Calculated properties

- baddeleyite-type hafnium oxide, carbon-for-oxygen substitution adjacent to the oxygen vacancy (CO–VO): HSE (remark: C_O–v_O(+8) may not be converged) magnetic moment (q = +8) 0 Bohr magnetons